- pseudomorphic Si0.5Ge0.5 on Si(001), Ge vacancy (charge -2; 0.7 Å into the Si0.5Ge0.5 from the interface; nearest its centre are Si at 1.0 Å, Si at 2.1 Å and Si at 2.1 Å) in a stack: PBEsol on HSE06 geometries (remark: atoms' shifts narrowly missed their lab check; one small model of the interface) initial-state contribution to the defect-induced Si 2p binding-energy shift of an atom 1.0 Å from the defect's center 0.39 eV, defect-induced initial-state Si 2p binding-energy shift averaged over 2 atoms 2.1 Å from the defect center -0.48 eV, initial-state contribution to the defect-induced Ge 2p binding-energy shift of an atom 2.1 Å from the defect's center -0.59 eV, initial-state contribution to the defect-induced Ge 2p binding-energy shift of an atom 3.4 Å from the defect's center -0.56 eV, initial-state contribution to the defect-induced Ge 2p binding-energy shift of an atom 3.5 Å from the defect's center -0.66 eV, initial-state contribution to the defect-induced Si 2p binding-energy shift of an atom 3.5 Å from the defect's center -0.48 eV
- Si₂N₂O on (001) silicon, O vacancy (charge 0; 0.5 Å into the amorphous Si2N2O from the interface; nearest its centre are Si at 1.3 Å, Si at 1.3 Å and O at 2.0 Å) in a stack: PBEsol on HSE06 geometries (remark: atoms' shifts narrowly missed their lab check; one small model of the interface) defect-induced Si 2p BE shift without final-state effects (mean of 2 atoms 3.9 Å from the defect center, lower signed value of the 2 site types there) -0.08 eV, defect-induced Si 2p BE shift without final-state effects (one atom 3.9 Å from the defect center, higher signed value of the 2 site types there) 0.09 eV, initial-state contribution to the defect-induced O 1s binding-energy shift of an atom 3.9 Å from the defect's center -0.03 eV
- nitrided SiO₂ on the (0001) and (000-1) faces of 4H-SiC, interstitial H (charge +1; 1.4 Å into the amorphous SiO2 from the interface at the Si face (0001) of 4H-SiC; nearest its centre are H at 0.0 Å, N at 1.0 Å and O at 1.9 Å) in a stack: PBEsol on HSE06 geometries (remark: atoms' shifts narrowly missed their lab check; one small model of the interface) initial-state contribution to the defect-induced Si 2p binding-energy shift of an atom 2.8 Å from the defect's center 0.57 eV, defect-induced initial-state O 1s binding-energy shift averaged over 2 atoms 2.9 Å from the defect center 0.77 eV, initial-state contribution to the defect-induced Si 2p binding-energy shift of an atom 3.0 Å from the defect's center 0.55 eV, initial-state contribution to the defect-induced O 1s binding-energy shift of an atom 3.1 Å from the defect's center 0.88 eV, initial-state contribution to the defect-induced O 1s binding-energy shift of an atom 3.2 Å from the defect's center 0.51 eV, initial-state contribution to the defect-induced Si 2p binding-energy shift of an atom 3.3 Å from the defect's center 0.43 eV
- SiO₂/GaN stack with interfaces on the polar GaN faces, O vacancy with added 2 F (charge 0; 0.9 Å into the amorphous SiO2 from the interface at the Ga face (0001) of GaN; nearest its centre are F at 1.1 Å, F at 1.5 Å and Si at 2.0 Å) in a stack: PBEsol on HSE06 geometries (remark: atoms' shifts narrowly missed their lab check; one small model of the interface) initial-state contribution to the defect-induced Si 2p binding-energy shift of an atom 2.0 Å from the defect's center 0.64 eV, initial-state contribution to the defect-induced Ga 2p binding-energy shift of an atom 2.2 Å from the defect's center -0.91 eV, initial-state contribution to the defect-induced O 1s binding-energy shift of an atom 2.5 Å from the defect's center 0.22 eV, initial-state contribution to the defect-induced N 1s binding-energy shift of an atom 2.5 Å from the defect's center 0.41 eV, initial-state contribution to the defect-induced Ga 2p binding-energy shift of an atom 2.5 Å from the defect's center 0.28 eV, initial-state contribution to the defect-induced O 1s binding-energy shift of an atom 2.6 Å from the defect's center 0.32 eV
- SiO2 on Si(001), C on Si's site with added H (charge -1; 3.8 Å into the Si from the interface; nearest its centre are C at 0.6 Å, H at 0.6 Å and Si at 2.1 Å) in a stack: PBEsol on HSE06 geometries (remark: atoms' shifts narrowly missed their lab check; one small model of the interface) initial-state contribution to the defect-induced Si 2p binding-energy shift of an atom 4.3 Å from the defect's center -0.57 eV
- SiO₂/relaxed Si₀.₇₅Ge₀.₂₅(001), Ge dangling bond (backed by three Si) (charge -1; 0.4 Å into the Si0.75Ge0.25 from the interface; nearest its centre are Ge at 0.0 Å, Si at 2.4 Å and Si at 2.4 Å) in a stack: PBEsol on HSE06 geometries (remark: atoms' shifts narrowly missed their lab check; one small model of the interface; the alloy is an ordered stand-in) initial-state contribution to the defect-induced Si 2p binding-energy shift of an atom 4.0 Å from the defect's center -0.29 eV, initial-state contribution to the defect-induced Si 2p binding-energy shift of an atom 4.1 Å from the defect's center -0.37 eV, initial-state contribution to the defect-induced O 1s binding-energy shift of an atom 4.1 Å from the defect's center -0.29 eV
- o-Hf₀.₅Zr₀.₅O₂(100) on a-SiO₂, O vacancy with added 2 H (charge +4; 0.7 Å into the amorphous SiO2 from the interface; nearest its centre are O at 1.1 Å, Si at 1.5 Å and O at 1.6 Å) in a stack: PBEsol on HSE06 geometries (remark: atoms' shifts narrowly missed their lab check; one small model of the interface; the alloy is an ordered stand-in; the passivant doesn't stay bonded at the defect) initial-state contribution to the defect-induced Si 2p binding-energy shift of an atom 5.5 Å from the defect's center 0.74 eV
- SiO₂/Si₃N₄, O vacancy (charge -1; spin moment 1 μB; 0.4 Å into the amorphous SiO2 from the interface; nearest its centre are Si at 1.4 Å, Si at 1.5 Å and O at 2.2 Å) in a stack: PBEsol on HSE06 geometries (remark: atoms' shifts narrowly missed their lab check; one small model of the interface; the carrier is trapped on other atoms nearby) initial-state contribution to the defect-induced Si 2p binding-energy shift of an atom 1.4 Å from the defect's center -0.84 eV, initial-state contribution to the defect-induced Si 2p binding-energy shift of an atom 1.5 Å from the defect's center -0.82 eV, initial-state contribution to the defect-induced O 1s binding-energy shift of an atom 2.2 Å from the defect's center -0.42 eV, initial-state contribution to the defect-induced O 1s binding-energy shift of an atom 2.4 Å from the defect's center -0.50 eV, initial-state contribution to the defect-induced O 1s binding-energy shift of an atom 2.5 Å from the defect's center -0.66 eV, initial-state contribution to the defect-induced O 1s binding-energy shift of an atom 2.6 Å from the defect's center -0.72 eV